First-principles data

formula & space group & system & functional & result \\
\hline
PbMgTeO6 & P-31c & - & r2SCAN+rVV10 & volume per atom 12.0 Å3/atom \\
Hf2CuZnGe2 & Immm & (001) surface, slab: large & r2SCAN & energy of hydrogen adsorption with the regularized-restored SCAN (r²SCAN) functional -0.21 eV \\